Calculated properties

rVV10 gives a 2D sheet of NbSnS3Se (No. 8) (2-layer slab) an electron affinity of 5.67 eV.
B3LYP gives an YSc2N3(001) slab (No. 63) (thickness t = 11.7 Å) an electron affinity of 2.34 eV.
Experimentally, SnSe2 (P-3m1) has an electron affinity of 5.18 eV (n-type). r2SCAN+rVV10 predicts that a 2D sheet of CdI2-type tin diselenide (3-layer slab) has an electron affinity of 5.34 eV.
LAK gives a (010)-oriented slab of GaAl2P3 (≈12-Å-thick layer, film plane {110} in the underlying cubic frame) an electron affinity of 4.07 eV.
As measured, CdS (P63mc) has an electron affinity of 4.5 eV (approximate value). PBEsol predicts that the (10-10) surface of wurtzite CdS (P63mc) (7.2 Å film) has an electron affinity of 4.35 eV.
PBE+D3(BJ) gives a 2D sheet of PTeAsSe2 (No. 8) (2-layer slab) (remark: doubtful) an electron affinity of 4.36 eV.
Measurements on BN (cubic, F-43m) find an electron affinity of -0.3 eV. PBEsol gives the (110) surface of BN (F-43m) (7.7 Å film) an electron affinity of 4.27 eV.
r²SCAN gives a Na4IrO4(001) slab (No. 87) (thickness t = 9.5 Å) (remark: doubtful) an electron affinity of 3.16 eV.